With MACE-MPA-0 (machine-learned potential), we obtain for the Mg-Zr-Zn compound Mg2Zr2Zn (space group I4/mmm) a G_VRH of 29.95 GPa, a modulus of elasticity (Hill average) of 77.08 GPa, a second-order elastic constant C11 of 93.61 GPa, a second-order elastic constant C12 of 36.29 GPa, a second-order elastic constant C13 of 52.74 GPa and a second-order elastic constant C33 of 72.32 GPa.